BaCu (space group P63/mmc) / r2SCAN meta-GGA / formation energy: -0.04 eV per atom
LuTi5Pt5AuGe6 (space group Cm) / r2SCAN meta-GGA / formation energy: -0.91 eV per atom
beta-bismuth arsenate / r2SCAN+rVV10 / formation energy: -1.50 eV per atom; vs experiment: BiAsO4 (phase not stated): formation enthalpy = -795.21 kJ/mol (298.15 K)
SrMg$_2$As$_2$ (strontium magnesium arsenide) (space group P$\bar{3}$m1, trigonal) / r2SCAN meta-GGA / formation energy: -1.16 eV per atom
BiAlWO6 (space group P31c) / r2SCAN meta-GGA / formation energy: -2.33 eV per atom
Y$_5$InAs$_4$ (yttrium indium arsenide) (space group Cmcm, orthorhombic) / r2SCAN meta-GGA / formation energy: -1.56 eV per atom
silver antimonate (AgSbO$_3$) (space group Pmma, orthorhombic) / r2SCAN meta-GGA / formation energy: -1.11 eV per atom
Zr$_4$SbN$_3$ (space group P6$_3$/mmc, hexagonal) / r2SCAN meta-GGA / formation energy: -1.55 eV per atom
Sc$_2$Zr$_5$O$_{13}$ (scandium zirconium oxide) (space group R3, rhombohedral) / r2SCAN meta-GGA / formation energy: -3.73 eV per atom
La$_{16}$SmIr$_{15}$O$_{48}$ (lanthanum samarium iridium oxide) (space group P$\bar{1}$, triclinic) / r2SCANh / formation energy: -2.35 eV per atom
HgAl7Cr7TaSb8O48 (space group C2) / r2SCAN+U / formation energy: -2.21 eV per atom
AgMo$_2$O$_7$ (silver molybdenum oxide) (space group P$\bar{4}$2$_1$m, tetragonal) / r2SCAN+U / formation energy: -1.49 eV per atom
Na$_2$Ti$_4$Nb$_4$VN$_{11}$ (space group R$\bar{3}$m, rhombohedral) / r2SCAN meta-GGA / formation energy: -1.44 eV per atom
LiHgZn$_3$InS$_6$ (space group C2, monoclinic) / r2SCAN meta-GGA / formation energy: -0.89 eV per atom
NaCu$_5$S$_3$ (sodium copper sulfide) (space group Cmcm, orthorhombic) / r2SCAN meta-GGA / formation energy: -0.42 eV per atom
Al$_{12}$C$_3$N$_8$ (space group R3m, rhombohedral) / r2SCAN meta-GGA / formation energy: -1.15 eV per atom
CsRbTl$_2$Te$_4$ (cesium rubidium thallium telluride) (space group I422, tetragonal) / r2SCAN+rVV10 / formation energy: -0.68 eV per atom
SrCo7Si3 (space group P4/nmm) / r2SCAN meta-GGA / formation energy: -0.29 eV per atom
Sr3HfO5 (space group P4/mbm) / r2SCAN+rVV10 / formation energy: -3.37 eV per atom
NiSi (space group Immm) / r2SCAN meta-GGA / formation energy: -0.42 eV per atom; vs experiment: NiSi (Pnma): formation enthalpy = -89.6 kJ/mol (298 K)
intermetallic Ru$_8$PdPt (space group R3m, rhombohedral) / r2SCAN meta-GGA / formation energy: 0.01 eV per atom
YAgThTe$_4$ (yttrium silver thorium telluride) (space group P31m, trigonal) / r2SCAN+D4 / formation energy: -1.19 eV per atom
Th10Pt8Sn5 (space group P4/mbm) / r2SCAN meta-GGA / formation energy: -1.09 eV per atom
AgCuBeSiTe4 (space group I-4) / r2SCAN+rVV10 / formation energy: -0.18 eV per atom
LuIr3Sn2 (space group P6mm) / r2SCAN meta-GGA / formation energy: -0.48 eV per atom
SrRh6As4 (space group P-6m2) / r2SCAN meta-GGA / formation energy: -0.68 eV per atom
CeHfO$_4$ (cerium hafnium oxide) (space group I4$_1$/a, tetragonal) / r2SCAN meta-GGA / formation energy: -3.69 eV per atom
KMg$_2$RhSb$_3$O$_{11}$(OH) (space group P$\bar{1}$, triclinic) / r2SCAN meta-GGA / formation energy: -1.81 eV per atom
AsTe2 (space group C2/m) / r2SCAN+D4 / formation energy: 0.07 eV per atom
(H$_3$O)$_2$(N$_2$O$_5$)(NO$_3$)$_2$ (space group C2, monoclinic) / r2SCAN+rVV10 / formation energy: -0.56 eV per atom
In$_8$Ga$_7$MoF$_{32}$ (indium gallium molybdenum fluoride) (space group Pm, monoclinic) / r2SCAN meta-GGA / formation energy: -2.50 eV per atom
chalcopyrite BeSiAs$_2$ (space group I$\bar{4}$2d, tetragonal) / B3LYP / formation energy: -0.30 eV per atom